Calculations on RaTe3 (P-421m) with mBEEF yield a mean electron effective mass of 0.59 electron masses.
With PBEsol, we obtain for Ba2ScAuO6 (Fm-3m) (remark: doubtful) a mean electron effective mass of 0.53 electron masses.
With r²SCAN+D3(BJ), we obtain for CaMg2WO6 (R3) (remark: doubtful) a mean electron effective mass of 2.71 electron masses.
With SCAN, we obtain for W4Se3STe4 (Cm) (remark: doubtful) a mean electron effective mass of 0.55 electron masses.
With PBEsol, we obtain for Sr5ZnO6 (C2/m) a mean electron effective mass of 0.34 electron masses.
With v2-sregTM, we obtain for Cd3Al2Se6 (R3) a mean electron effective mass of 0.18 electron masses.
Calculations on AlIn3Ge2S2 (C2) with r2SCAN yield a mean electron effective mass of 0.08 electron masses.
With rVV10, we obtain for MgGeO3 (P21/m) a mean electron effective mass of 0.35 electron masses.